Calculated properties

Q: What does optB88-vdW give for GeBi3SbS7 [P3m1]?
A: The formation enthalpy is -0.5 eV/atom.